Calculated properties

With GGA-PBEsol, we obtain for ordered Hf0.5Ti0.5VSi2 (space group Pm) an average V-site bond length (7 nearest neighbors) of 2.518 angstrom.